r2SCAN+U+rVV10 gives TiTl2KBr6 (space group P-1) a mean Bader charge (K) of 0.84 e, a mean Bader charge (Tl) of 0.72 e, a mean Bader charge (Ti) of 1.82 e and a mean Bader charge (Br) of -0.68 e.
r²SCAN predicts that CuPdHfSc (space group F-43m) has a mean Bader charge (Sc) of 1.57 e, a mean Bader charge (Hf) of 1.48 e, a mean Bader charge (Pd) of -1.88 e and a mean Bader charge (Cu) of -1.17 e.